LDA (VWN) run on TiIr6Rh [Fm-3m] finished: theoretical band gap = 0.0 eV
DFT-r2SCAN run on ordered In0.2Al0.8P0.4Sb0.6 [Cm] finished: hole mass (harmonic mean over directions) = 0.340 m_e, highest zone-centre vibration of the computed cell = 404.1 cm⁻¹
AM05 run on SrRh2As2 [I4/mmm] finished: density of states within about 0.2 eV of the Fermi level = 0.621 states/eV per atom
optB88-vdW run on La2PtAl3 [R-3m], at 2 GPa finished: density of states within about 0.2 eV of the Fermi level = 0.531 states/eV per atom
DFT-r2SCAN run on Hf2ZrSe6 [Cm] finished: mean distance from Se to its 3 nearest neighbours = 2.672 Å
DFT-PBEsol run on dimolybdenum nitride [P6_3/mmc] finished: theoretical band gap = 0.0 eV [experimental value: Mo2N (phase not stated): band gap = 0 eV (a metal, no gap)]
r²SCAN0 run on AsP5 [Cm] finished: theoretical band gap = 1.5 eV
r²SCAN+D3(BJ)-ATM run on Ca2ScTaO6 [R-3] finished: theoretical smallest direct gap = 4.277 eV